DFT results

Q: What does harmonic transition-state theory on rev-vdW-DF2 give for the decomposition of Si3H8* to SiH3SiH2SiH2* + H* over silicon-terminated Mo3Si(110) with preadsorbed fluorine (14.8 atoms/nm²) (1.35 nm² surface supercell) (remark: this method missed its lab check on clean surfaces' barriers; the layer has a lower arrangement that the search missed; the surface itself rearranges; counts from the reactant's rearranged layer; the top may be too high, as its layer is in a higher form than the reactant's; may include a further rebuilding of the surface; any barrier to entering the layer is left out)?
A: The log10(sr) at 300 °C, with sr the reactive sticking coefficient without blocking by the layer is -6.9.

Q: What does harmonic transition-state theory on r2SCAN+rVV10//rev-vdW-DF2 give for the reaction Si3H8* → SiH3SiH2SiH2* + H* on Si-terminated tetragonal MoSi2(112) precovered with 1.8 C6H6 per nm² (1.65 nm² surface supercell) (remark: the same calculation in rev-vdW-DF2 missed its lab check on clean surfaces' barriers; any barrier to entering the layer is left out)?
A: The log10(sr) at 300 °C, with sr the reactive sticking coefficient without blocking by the layer is -5.4.

Q: What does harmonic transition-state theory on rev-vdW-DF2 give for the elementary step CH3CH2OH(ads) → CH3CH2O(ads) + H(ads) on Mo(110) at a toluene precoverage of 1.1 nm⁻² (1.75 nm² surface supercell) (remark: this method missed its lab check on clean surfaces' barriers; any barrier to entering the layer is left out)?
A: The log10(sr) at 300 °C, with sr the reactive sticking coefficient without blocking by the layer is 0.0.

Q: What does harmonic transition-state theory on optB88-vdW//rev-vdW-DF2 give for the reaction Ir(EtCp)(chd)* → Ir(cyclo[CH2CHCHCHCHCH])(EtCp)* + H* on Ir(111) precovered with 5.6 NH per nm² (1.61 nm² cell, chd: 1,3-cyclohexadiene) (remark: the same calculation in rev-vdW-DF2 missed its lab check on clean surfaces' barriers; counts from the reactant's rearranged layer; the search may have missed a lower arrangement of the layer; any barrier to entering the layer is left out; may be too fast, as any rise to the separated fragments isn't counted)?
A: The log10(sr) at 300 °C, with sr the reactive sticking coefficient without blocking by the layer is -5.4.

Task: estimate the harmonic transition-state theory on optB88-vdW//rev-vdW-DF2 result for decomposition of adsorbed Co(CO)3(NO) to adsorbed Co(CO)2(NO) and adsorbed CO on the Co(0001) surface (remark: the same calculation in rev-vdW-DF2 missed its lab check on barriers; the barrier may be far too high, as the top wasn't joined to the reactant; it probably has a faster way to split; no saddle, as the path falls straight to the products).
Answer: log10 of the reaction probability per gas-surface collision at 300 °C 0.0

Q: What does harmonic transition-state theory on RPBE//rev-vdW-DF2 give for the reaction Ru(EtCp)(dmpd)* → Ru(dmpd)* + (EtCp)* on Ru(10-15) precovered with 5.9 NH per nm² (1.69 nm² cell, dmpd: 2,4-dimethylpentadienyl) (remark: the barrier may be far too high, as the path may not begin at the reactant's lowest pose; the saddle has no imaginary mode on a rigid slab; the layer rearranges into a higher form than its reference, and a lower one may exist; the search may have missed a lower arrangement of the layer; may be too fast, as any rise to the separated fragments isn't counted)?
A: The log10(sr) at 300 °C, with sr the reactive sticking coefficient without blocking by the layer is -20.8.

Q: What does harmonic transition-state theory on r2SCAN+rVV10//rev-vdW-DF2 give for the surface reaction SiHCl3(ads) → SiCl3(ads) + H(ads) on Co/Si-terminated CoSi(100) initially covered with 8.5 Cl adatoms per nm² (1.17 nm² surface supercell) (remark: the same calculation in rev-vdW-DF2 missed its lab check on clean surfaces' barriers; the layer rearranges into a higher form than its reference, and a lower one may exist; any barrier to entering the layer is left out; the slab's lower magnetic state isn't used; may be too fast, as any rise to the separated fragments isn't counted)?
A: The log10(sr) at 300 °C, with sr the reactive sticking coefficient without blocking by the layer is -17.0.

Task: estimate the harmonic transition-state theory on optB88-vdW//rev-vdW-DF2 result for the reaction Cu(P(CH3)3)(Cp)* → Cu(cyclo[CCHCHCHCH])(P(CH3)3)* + H* on Al-terminated θ-CuAl2(001) precovered with 3.3 (Cp) per nm² (1.83 nm² surface supercell) (remark: the same calculation in rev-vdW-DF2 missed its lab check on clean surfaces' barriers; the surface itself rearranges; the layer rearranges into a higher form than its reference, and a lower one may exist; the search may have missed a lower arrangement of the layer; any barrier to entering the layer is left out; may be too fast, as any rise to the separated fragments isn't counted).
Answer: log10(sr) at 300 °C, with sr the reactive sticking coefficient without blocking by the layer -4.8

Task: estimate the harmonic transition-state theory on r2SCAN+rVV10//rev-vdW-DF2 result for the surface reaction Rh(acac)3(ads) → Rh(acac)2(ads) + acac(ads) on Rh(211) at an initial O coverage of 5.6 nm⁻² (1.78 nm² cell, acac: acetylacetonate) (remark: the same calculation in rev-vdW-DF2 missed its lab check on clean surfaces' barriers; any barrier to entering the layer is left out; DFT didn't follow the whole path; the slab's lower magnetic state isn't used; may be too fast, as any rise to the separated fragments isn't counted).
Answer: log10(sr) at 300 °C, with sr the reactive sticking coefficient without blocking by the layer 0.0

Task: estimate the harmonic transition-state theory on rev-vdW-DF2 result for the reaction HI* → H* + I* on Si-terminated tetragonal WSi2(112) precovered with 14.5 O per nm² (1.24 nm² cell) (remark: this method missed its lab check on clean surfaces' barriers; the layer has a lower arrangement that the search missed; the barrier may be too high, as the path starts above the reactants' lowest state; the surface itself rearranges; the layer rearranges into a higher form than its reference, and a lower one may exist; may include a further rebuilding of the surface).
Answer: log10(sr) at 300 °C, with sr the reactive sticking coefficient without blocking by the layer -16.1

Q: What does harmonic transition-state theory on RPBE//rev-vdW-DF2 give for the SiH3N(CH3)2* → N(CH3)2* + SiH3* step on a mixed Ni/Si-terminated NiSi(111) slab carrying 1.3 co-adsorbed iPr-amd per nm² (1.54 nm² cell, iPr-amd: N,N'-diisopropylacetamidinate) (remark: only an estimate, as no saddle converged; may be too fast, as any rise to the separated fragments isn't counted)?
A: The log10(sr) at 300 °C, with sr the reactive sticking coefficient without blocking by the layer is -18.1.

Q: What does harmonic transition-state theory on r2SCAN+rVV10//rev-vdW-DF2 give for the reaction Si2H6* → SiH3SiH2* + H* on Ru/Si-terminated CsCl-type RuSi(110) precovered with 6.2 CO per nm² (0.97 nm² cell) (remark: the same calculation in rev-vdW-DF2 missed its lab check on clean surfaces' barriers; the saddle has no imaginary mode on a rigid slab; any barrier to entering the layer is left out)?
A: The log10(sr) at 300 °C, with sr the reactive sticking coefficient without blocking by the layer is -0.1.

Q: What does harmonic transition-state theory on rev-vdW-DF2 give for the reaction Al(CH3)2Cl* → Al(CH3)Cl* + CH3* on Al-terminated γ-TiAl(110) precovered with 6.6 I per nm² (1.37 nm² surface supercell) (remark: this method missed its lab check on clean surfaces' barriers; the saddle has no imaginary mode on a rigid slab; the surface itself rearranges; the layer rearranges into a higher form than its reference, and a lower one may exist; may include a further rebuilding of the surface; may be too fast, as any rise to the separated fragments isn't counted)?
A: The log10(sr) at 300 °C, with sr the reactive sticking coefficient without blocking by the layer is -17.4.

Task: estimate the harmonic transition-state theory on RPBE//rev-vdW-DF2 result for the reaction SiH4* → SiH3* + H* on Si-terminated IrSi(011) (axes b < a < c) precovered with 4.4 PF3 per nm² (1.57 nm² cell) (remark: the saddle is mainly another motion than the bond's breaking).
Answer: log10(sr) at 300 °C, with sr the reactive sticking coefficient without blocking by the layer -9.4

Q: What does harmonic transition-state theory on RPBE//rev-vdW-DF2 give for the reaction Al(CH3)2Cl* → Al(CH3)Cl* + CH3* on Al/Sc-terminated Al3Sc(111) precovered with 5.2 I per nm² (1.16 nm² cell) (remark: the layer rearranges into a higher form than its reference, and a lower one may exist; any barrier to entering the layer is left out; may be too fast, as any rise to the separated fragments isn't counted)?
A: The log10(sr) at 300 °C, with sr the reactive sticking coefficient without blocking by the layer is -19.2.

Q: What does harmonic transition-state theory on r2SCAN+rVV10//rev-vdW-DF2 give for the reaction AlH3(N(CH3)3)* → AlH2(N(CH3)3)* + H* on Al-terminated Al3Ti(110) precovered with 6.4 I per nm² (1.4 nm² surface supercell) (remark: the same calculation in rev-vdW-DF2 missed its lab check on clean surfaces' barriers; the layer has a lower arrangement that the search missed; any barrier to entering the layer is left out; may be too fast, as any rise to the separated fragments isn't counted)?
A: The log10(sr) at 300 °C, with sr the reactive sticking coefficient without blocking by the layer is 0.0.

Q: What does harmonic transition-state theory on rev-vdW-DF2 give for the decomposition of NbCl5* to NbCl4* + Cl* over silicon-terminated NbSi2(10-12) with preadsorbed niobium (16.9 atoms/nm²) (1.53 nm² surface supercell) (remark: this method missed its lab check on clean surfaces' barriers; the surface itself rearranges; counts from the reactant's rearranged layer; the top may be too high, as its layer is in a higher form than the reactant's; the layer is metastable; only an estimate, as no saddle converged; may be too fast, as any rise to the separated fragments isn't counted)?
A: The log10 of the reaction probability per gas-surface collision at 300 °C is 0.0.

Q: What does harmonic transition-state theory on r2SCAN+rVV10//rev-vdW-DF2 give for the surface step SiH3N(CH3)2* → N(CH3)2* + SiH3* on Si-terminated C54-TiSi2(111) with a preadsorbed I coverage of 5.9 nm⁻² (1.36 nm² surface supercell) (remark: the same calculation in rev-vdW-DF2 missed its lab check on clean surfaces' barriers; the layer has a lower arrangement that the search missed; the surface itself rearranges; any barrier to entering the layer is left out; may be too fast, as any rise to the separated fragments isn't counted)?
A: The log10(sr) at 300 °C, with sr the reactive sticking coefficient without blocking by the layer is -8.2.

Task: estimate the harmonic transition-state theory on rev-vdW-DF2 result for the reaction CO* → C* + O* on Si-terminated NiSi2(111) precovered with 7.8 CO per nm² (1.15 nm² surface supercell) (remark: this method missed its lab check on clean surfaces' barriers; the layer has a lower arrangement that the search missed; the surface itself rearranges; the layer is metastable).
Answer: log10(sr) at 300 °C, with sr the reactive sticking coefficient without blocking by the layer -12.1

Q: What does harmonic transition-state theory on RPBE//rev-vdW-DF2 give for the reaction Ru(tmm)(CO)3* → Ru(CO)3* + tmm* on Al-terminated RuAl(100) precovered with 5.0 C2H5 per nm² (1.61 nm² cell, tmm: trimethylenemethane) (remark: DFT didn't follow the whole path; may be too fast, as any rise to the separated fragments isn't counted)?
A: The log10(sr) at 300 °C, with sr the reactive sticking coefficient without blocking by the layer is -43.5.

Task: estimate the harmonic transition-state theory on RPBE//rev-vdW-DF2 result for the reaction RhCl(CO)2* → RhCl(CO)* + CO* on Si-terminated MnP-type RhSi(011) (axes b < a < c) precovered with 20.2 Rh per nm² (1.58 nm² surface supercell) (remark: the surface itself rearranges; may be too fast, as any rise to the separated fragments isn't counted).
Answer: log10 of the reaction probability per gas-surface collision at 300 °C 0.0